First-principles data

compound, space group, case, experimental value, theory, result
TaVMo, Imma, (101) surface, -, r2SCAN, surface energy 3.30 J/m2
MgInF5, "C2/c, #15", -, -, the RPA on the volume (on r²SCAN's orbitals), volume by the RPA 14.23 Å³ per atom
VCo, "Pm-3m, #221", -, -, r2SCAN, shear modulus 74 GPa; Young's modulus 197 GPa
Zr4MnCu, "I422, #97", (111) surface, -, r2SCAN, work function 3.61 eV
Na4SnS4, "P-42_1c, #114", -, "Na4SnS4 (tetragonal, second modification): band gap 3.25 eV", "HSE06, with r²SCAN's spin-orbit correction", computed band gap in the cell 3.20 eV
La2NiSnO6, "P2_1/c, #14", -, -, r2SCAN, formation energy -2.71 eV/atom
LiTiCoSi, "F-43m, #216", -, -, r2SCAN, volume 11.6 Å³/atom
Sr2TeF2, "I4/mmm, #139", -, -, "diffusion Monte Carlo on cohesion (with LDA's fixed nodes, against r²SCAN+rVV10)", correction by diffusion Monte Carlo to the cohesive energy -0.15 eV per atom
BaPt2Si2, "Fddd, #70", -, -, r2SCAN, formation energy -0.96 eV/atom
Pd2MnSn, "Fm-3m, #225", (111) surface, -, r2SCAN, surface energy 1.34 J/m2
ordered Mg0.2Zn0.8S, "P3m1, #156", -, -, HSE06, computed band gap 3.51 eV
Mn3Al5, "I4/mmm, #139", (112) surface, -, r2SCAN, surface energy 1.52 J/m2